{"compound": "Si2Ta", "space_group": "P6_222", "system": "Ag diffusion by exchange with a vacancy, on Ta's site, paired with a vacancy of Ta", "method": "r2SCAN meta-GGA", "net Bader charge of the Ag atom in the transition state [e]": -0.23, "magnetic moment of Ag at the transition state [μ_B]": 0.0, "defect relaxation volume in the saddle-point configuration [Å³]": 8.1, "shortest Ag–Si separation in the transition-state geometry [Å]": 2.58, "shortest Ag–Ta separation in the transition-state geometry [Å]": 3.03}
{"compound": "interstitially incorporated Ag in amorphous Ta50C25N25", "system": "relaxed from the largest voids, mean over sites", "method": "r2SCAN meta-GGA", "remark": "a learned potential made the glass", "Bader effective charge of Ag at its stable site, positive for electron loss [e]": -0.26, "Bader atomic volume of Ag in the relaxed resting position [Å³]": 16.1, "magnetic moment on Ag at its relaxed site [μ_B]": 0.0, "nearest-neighbor distance of Ag in the relaxed structure [Å]": 2.28}
{"compound": "Ag atom occupying an Ru site in amorphous Ru80P20", "system": "mean over sites", "method": "r2SCAN meta-GGA", "remark": "a learned potential made the glass", "q_Bader(Ag) [e]": -0.03, "volume assigned to silver by Bader partitioning of the charge density [Å³]": 14.5, "magnetic moment of Ag [μ_B]": 0.0, "minimum interatomic distance to Ag [Å]": 2.51}
{"compound": "one Ag atom on free-standing monolayer 1T-HfS2 with one S vacancy in the upper face", "system": "where it lands from below", "method": "r²SCAN+rVV10", "q_Bader(Ag) [e]": 0.55, "m_Hirshfeld(Ag) [μ_B]": 0.00, "spin moment of the whole cell (N↑ − N↓) [μ_B]": 1, "shortest silver–sulfur distance [Å]": 2.56}
{"compound": "Ag adatom on free-standing graphene with a divacancy having 4 edge C atoms substituted by O", "system": "where it lands", "method": "r²SCAN+rVV10", "q_Bader(Ag) [e]": 0.05, "m_Hirshfeld(Ag) [μ_B]": 0.85, "spin moment of the whole cell (N↑ − N↓) [μ_B]": 1, "shortest silver–oxygen distance [Å]": 2.99}
{"compound": "Al", "space_group": "Fm-3m", "system": "Ag substituting for Al at an intrinsic stacking fault (ISF) on (111)", "method": "r²SCAN (VASP)", "Bader charge on Ag at the site closest to the fault plane [e]": -1.2, "d_min(Ag–Al) at the site closest to the fault plane [Å]": 2.807, "off-center displacement of Ag at the site closest to the fault plane [Å]": 0.05, "Q_Bader(Ag), far from the fault [e]": -1.2, "distance from Ag to its nearest Al neighbor in the bulk-like region far from the fault [Å]": 2.829, "Ag off-site displacement (far from the fault plane) [Å]": 0.00}
{"compound": "AlN2Ti", "space_group": "I4_1/amd", "system": "interstitial Ag (Ag_{i}), an ordered alloy", "method": "r2SCAN meta-GGA", "Ag Bader charge [e]": -0.13, "local magnetic moment on Ag [μ_B]": 0.0, "relaxation volume ΔV_rel [Å³]": 28.0, "closest Ag-N contact [Å]": 1.96, "closest Ag-Al contact [Å]": 2.20, "closest Ag-Ti contact [Å]": 2.40}
{"compound": "Ag atom occupying an Ta site in amorphous Ta36Si14N50", "system": "mean over sites", "method": "r2SCAN meta-GGA", "remark": "a learned potential made the glass", "q_Bader(Ag) [e]": 0.38, "volume assigned to silver by Bader partitioning of the charge density [Å³]": 14.7, "magnetic moment of Ag [μ_B]": 0.0, "minimum interatomic distance to Ag [Å]": 2.28}
{"compound": "lone silver adatom on suspended monolayer 1H-MoSe2 with one Mo vacancy and its entire first Se coordination shell of six atoms also vacant", "system": "where it lands", "method": "r²SCAN+rVV10", "q_Bader(Ag) [e]": -0.21, "m_Hirshfeld(Ag) [μ_B]": 0.11, "spin moment of the whole cell (N↑ − N↓) [μ_B]": 5, "shortest silver–molybdenum distance [Å]": 3.09}
{"compound": "CoSi2", "space_group": "Fm-3m", "system": "Ag dopant on a Co site (Ag_{Co})", "method": "r2SCAN meta-GGA", "Ag Bader charge [e]": -0.95, "local magnetic moment on Ag [μ_B]": 0.0, "relaxation volume ΔV_rel [Å³]": 11.7, "closest Ag-Si contact [Å]": 2.50}
{"compound": "one Ag atom on suspended single-layer 1H-MoS2 with two vertically aligned S vacancies, one per face", "system": "where it lands", "method": "r²SCAN+rVV10", "q_Bader(Ag) [e]": 0.18, "m_Hirshfeld(Ag) [μ_B]": 0.02, "spin moment of the whole cell (N↑ − N↓) [μ_B]": 1, "shortest silver–molybdenum distance [Å]": 2.79}
{"compound": "Ag (single atom) / free-standing pristine hexagonal SiO2 bilayer", "system": "where it lands", "method": "r²SCAN+rVV10", "q_Bader(Ag) [e]": 0.06, "m_Hirshfeld(Ag) [μ_B]": 0.83, "spin moment of the whole cell (N↑ − N↓) [μ_B]": 1, "shortest silver–oxygen distance [Å]": 3.27, "shortest silver–silicon distance [Å]": 3.93}
{"compound": "Re", "space_group": "P6_3/mmc", "system": "Ag diffusion by exchange with a vacancy, on Re's site, paired with a vacancy of Re", "method": "r2SCAN meta-GGA", "net Bader charge of the Ag atom in the transition state [e]": -0.27, "magnetic moment of Ag at the transition state [μ_B]": 0.0, "defect relaxation volume in the saddle-point configuration [Å³]": -1.7, "shortest Ag–Re separation in the transition-state geometry [Å]": 2.75}
{"compound": "1T-ZrS2 monolayer, free-standing, with adjacent upper-face and lower-face S vacancies at minimum separation and one Ag atom", "system": "where it lands", "method": "r²SCAN+rVV10", "q_Bader(Ag) [e]": -0.41, "m_Hirshfeld(Ag) [μ_B]": 0.01, "spin moment of the whole cell (N↑ − N↓) [μ_B]": 1, "shortest silver–zirconium distance [Å]": 2.90}
{"compound": "interstitially incorporated Ag in amorphous Na2Si2O5", "system": "charge +1, mean over cells", "method": "r2SCAN meta-GGA", "remark": "a learned potential made the glass", "Q_Bader(Ag) at the initial minimum of the migration path [e]": 0.57, "M_tot at the migration IS [μ_B]": 0, "closest-atom distance from Ag at the starting site for migration [Å]": 2.17, "E_strain(IS) of the amorphous host, migration [eV]": 0.94}
{"compound": "one Ag atom on substrate-free monolayer 1H-WS2 with a W-centred vacancy including three of its first-shell S atoms (cut from the top face)", "system": "where it lands from above", "method": "r²SCAN+rVV10", "q_Bader(Ag) [e]": 0.20, "m_Hirshfeld(Ag) [μ_B]": 0.02, "spin moment of the whole cell (N↑ − N↓) [μ_B]": 1, "shortest silver–sulfur distance [Å]": 2.54, "shortest silver–tungsten distance [Å]": 2.74}